Simulation summary

[HSE06+D3(BJ)-ATM] orthorhombic SnCdCu₂Te₂S₂ [No. 42], +1% (001) biaxial strain: calculated smallest direct gap = 0.522 eV
[DFT-PBE] CoNiSi4 [P4/mmm], -1.2% biaxial strain in the (001) plane: a-axis length = 3.755 Å, unit-cell edge length c = 5.468 Å, ρ = 4.952 g/cc, avg. NN distance r_NN = 2.313 Å, shortest Si–neighbor distance in the first coordination shell = 2.308 Å, maximum first-shell bond length around silicon = 2.785 Å
[revPBE] cubic Ta₂Zn₂O₇ [No. 227]: CBM effective mass = 0.31 mₑ
[PBEsol+D3(BJ)] Au2C [P42/mnm]: calculated band gap = 0.00 eV
[DFT-r2SCAN] Ag3Pt [Pm-3m], +1.5% biaxial strain in the (001) plane: mean Fermi speed = 9.531 10⁵ m/s, strain-induced change in total energy = 1.509 meV per atom, ⟨σ_∥⟩ (tension positive) = 1.203 GPa
[DFT-PBEsol] orthorhombic NbVO₄ [No. 65], lattice fixed to that of TaNbO₄: net magnetization = 0.28 μB per atom
[GW (G0W0@PBE)] trigonal zinc silicon nitride [No. 156], +2% strain along the [0001] axis, no transverse cell relaxation: calculated smallest direct gap = 1.588 eV
[HSE06@PBE] monoclinic ordered NaTa₀.₅Nb₀.₅O₃ [No. 5]: calculated smallest direct gap = 5.980 eV
[DFT-PBE] tetragonal FeMnTi₂ [No. 123], +0.75% (001) biaxial strain: mean atomic volume = 13.2 Å³ per atom
[rVV10] molysite (FeCl3) [R-3] (remark: not the ground state): largest on-site spin moment = 3.812 μB; vs observed: ordered moment = 4.3 μB (for Fe, 4.2 K)
[EAM (force field)] trigonal Pt₂Pd [No. 164]: lowest optical-branch frequency at the BZ center (negative for an imaginary mode) = 65.47 cm^-1
[PET-OMAD-S (machine-learned potential)] triclinic GaAlNAs [No. 1], Cm ordered phase, 67% dissimilar pairs: mean atomic volume = 16.3 Å³ per atom
[DFT-PBE] trigonal Ga₃NPAs [No. 156], +2.4% biaxial strain in (112̄0), no Poisson relaxation: avg. NN distance r_NN = 2.231 Å, shortest N–neighbor distance in the first coordination shell = 1.995 Å, maximum first-shell bond length around nitrogen = 2.345 Å
[PET-MAD-S 1.6+D3(BJ) (machine-learned potential)] monoclinic ScAuCl₄ [No. 12], at 3 GPa (remark: without LO-TO splitting): top zone-centre optical mode = 336 cm^-1
[DFT-PBEsol] tetragonal NbCrC₂ [No. 123]: mean atomic volume = 9.9 Å³ per atom
[DFT-PBEsol] ZnMn2Se4 [Fd-3m], -1% biaxial strain in the (001) plane: density of states within about 0.4 eV of the Fermi energy = 0.567 states/eV per atom, spin polarisation near the Fermi level = 14.62 %, largest on-site spin moment = 3.500 μB, strain-induced change in total energy = 0.597 meV per atom, ⟨σ_∥⟩ (tension positive) = -0.532 GPa